Calculations on Ag1 F4 V1 in C2/c, #15 with PBE+U yield a lattice constant a of 12.76 Å, a lattice constant b of 5.201 Å, a lattice constant c of 5.645 Å and a β of the conventional cell of 97.70 °.

With MACE-MPA-0 (machine-learned potential), we obtain for alumina (Al2O3) in P-3m1, #164 a lowest optical phonon at the zone centre (negative if imaginary) of 106.0 cm⁻¹.